Crystal & Symmetry & System & Theory & Remark & Result \\
\hline
TaW & Fd-3m & interstitial C & r2SCAN & - & excess volume of the cell with one added C atom over the pristine cell 8.4 Å³; net spin moment change of the simulation cell after inserting one carbon atom 0.00 μ_B \\
pyrochlore Lu$_2$O$_7$Ru$_2$ & - & carbon at an interstitial site & r2SCAN & - & excess volume of the cell with one added C atom over the pristine cell 6.3 Å³; net spin moment change of the simulation cell after inserting one carbon atom 2 μ_B \\
Co$_7$NiSi$_{16}$ & Fm-3m, No. 225 & carbon at an interstitial site & r2SCAN & with one Co atom pushed out of its site & excess volume of the cell with one added C atom over the pristine cell 7.3 Å³ \\
GaN$_4$Ti$_8$ & I4/m, No. 87 & carbon at an interstitial site & r2SCAN & with one N atom pushed out of its site & excess volume of the cell with one added C atom over the pristine cell 3.4 Å³ \\
La$_{18}$Ni$_{12}$O$_{41}$ & Cm, No. 8 & carbon at an interstitial site & r²SCAN+U & - & excess volume of the cell with one added C atom over the pristine cell 47.5 Å³; net spin moment change of the simulation cell after inserting one carbon atom 1.29 μ_B \\
Al$_4$BaMg$_8$ & I4/mmm, No. 139 & carbon at an interstitial site & r2SCAN & - & excess volume of the cell with one added C atom over the pristine cell 4.5 Å³; net spin moment change of the simulation cell after inserting one carbon atom 0.00 μ_B \\
Ni$_3$Si$_4$ & R-3m, No. 166 & carbon at an interstitial site & r2SCAN & - & excess volume of the cell with one added C atom over the pristine cell 7.3 Å³; net spin moment change of the simulation cell after inserting one carbon atom 0.00 μ_B \\
Cu$_7$Ge & Fm-3m, No. 225 & carbon at an interstitial site & r2SCAN & - & excess volume of the cell with one added C atom over the pristine cell 9.7 Å³; net spin moment change of the simulation cell after inserting one carbon atom 0.00 μ_B \\
GdO$_2$Sc & R-3m, No. 166 & carbon at an interstitial site & r2SCAN & - & excess volume of the cell with one added C atom over the pristine cell 5.1 Å³; net spin moment change of the simulation cell after inserting one carbon atom 1.04 μ_B \\
MoZn$_7$ & Fm-3m, No. 225 & carbon at an interstitial site & r2SCAN & - & excess volume of the cell with one added C atom over the pristine cell 9.6 Å³; net spin moment change of the simulation cell after inserting one carbon atom 0.00 μ_B \\
ordered W$_{0.5}$Mo$_{0.5}$ & Fd-3m, No. 227 & carbon at an interstitial site & r2SCAN & - & excess volume of the cell with one added C atom over the pristine cell 9.1 Å³; net spin moment change of the simulation cell after inserting one carbon atom 0.00 μ_B \\
Cd$_5$O$_6$Zn & C2/m, No. 12 & carbon at an interstitial site & r2SCAN & - & excess volume of the cell with one added C atom over the pristine cell 29.1 Å³; net spin moment change of the simulation cell after inserting one carbon atom 0.00 μ_B \\
AgCu2SbTe4 & I-42m & interstitial C & r²SCAN+rVV10 & - & excess volume of the cell with one added C atom over the pristine cell 5.1 Å³; net spin moment change of the simulation cell after inserting one carbon atom 0.00 μ_B \\
Ga$_2$MoO$_6$ & P4$_2$/mnm, No. 136 & carbon at an interstitial site & r2SCAN & - & excess volume of the cell with one added C atom over the pristine cell 17.3 Å³; net spin moment change of the simulation cell after inserting one carbon atom 2 μ_B \\
GaOZr$_3$ & Cmcm, No. 63 & carbon at an interstitial site & r2SCAN & - & excess volume of the cell with one added C atom over the pristine cell 10.9 Å³; net spin moment change of the simulation cell after inserting one carbon atom 0.00 μ_B \\
Cu$_5$Mg & R32, No. 155 & carbon at an interstitial site & r2SCAN & - & excess volume of the cell with one added C atom over the pristine cell 8.8 Å³; net spin moment change of the simulation cell after inserting one carbon atom 0.00 μ_B \\
wurtzite-derived GeMnN$_2$ & - & carbon at an interstitial site & r2SCAN & - & excess volume of the cell with one added C atom over the pristine cell 8.3 Å³; net spin moment change of the simulation cell after inserting one carbon atom 0.00 μ_B \\
CrN$_2$ & P6$_3$/mmc, No. 194 & carbon at an interstitial site & r2SCAN & - & excess volume of the cell with one added C atom over the pristine cell 13.0 Å³; net spin moment change of the simulation cell after inserting one carbon atom 2 μ_B \\
MgSi$_{23}$ & Pm-3n, No. 223 & carbon at an interstitial site & r2SCAN & - & excess volume of the cell with one added C atom over the pristine cell 5.7 Å³; net spin moment change of the simulation cell after inserting one carbon atom 0.00 μ_B \\
AlO$_6$Ta$_2$ & P4$_2$/mnm, No. 136 & carbon at an interstitial site & r2SCAN & - & excess volume of the cell with one added C atom over the pristine cell 4.7 Å³; net spin moment change of the simulation cell after inserting one carbon atom 0.00 μ_B \\
BeHg$_2$Te$_3$ & Cmc2$_1$, No. 36 & carbon at an interstitial site & r²SCAN+rVV10 & - & excess volume of the cell with one added C atom over the pristine cell 6.1 Å³; net spin moment change of the simulation cell after inserting one carbon atom 0.00 μ_B \\
AuGe$_2$Sr$_2$ & C2/m, No. 12 & carbon at an interstitial site & r2SCAN & - & excess volume of the cell with one added C atom over the pristine cell 20.2 Å³; net spin moment change of the simulation cell after inserting one carbon atom 0.00 μ_B \\
GeO$_4$Sr$_2$ & Pna2$_1$, No. 33 & carbon at an interstitial site & r2SCAN & - & excess volume of the cell with one added C atom over the pristine cell 17.6 Å³; net spin moment change of the simulation cell after inserting one carbon atom 0.00 μ_B \\
Ba$_2$P$_3$Zn$_2$ & C2/m, No. 12 & carbon at an interstitial site & r²SCAN+rVV10 & - & excess volume of the cell with one added C atom over the pristine cell 32.6 Å³; net spin moment change of the simulation cell after inserting one carbon atom 0.00 μ_B \\